Calculated properties

r2SCAN gives orthorhombic YbAlSi in Cmcm a line resistivity at 8 nm linewidth and 300 K (square cross-section, r2SCAN) of 30.3 μΩ-cm. r2SCAN predicts that tetragonal Ra2Ba3Ge3 in I4cm has a density of 5.67 g/cm^3, a cohesion energy of 3.16 eV/atom and a total DOS at the Fermi energy of 0.28 per eV per atom. r²SCAN+rVV10 gives yellow TlI an average electron effective mass of 0.28 m0. harmonic phonons (r²SCAN, with PBEsol's Born charges) predicts that CuF2 in Pbca has a softest optical mode frequency at the Γ point (r2SCAN, negative for an unstable mode) of 36 cm⁻¹, a r2SCAN wavenumber of the highest optical mode at Γ excluding the non-analytical term of 529 cm⁻¹, a min. cell-doubling phonon freq. (r2SCAN, imaginary as negative) of 30 cm⁻¹, a wavenumber of the largest imaginary mode at the r²SCAN level (written as negative, 0 if absent) of 0 cm⁻¹, a highest r2SCAN phonon frequency of 562 cm⁻¹ and an average phonon frequency (r2SCAN) of 276 cm⁻¹.